Compound & Space group & Method & Effective mass of electrons [m₀] \\
\hline
Mg2ZnSnO4 & C2/m & r²SCAN & 0.56 \\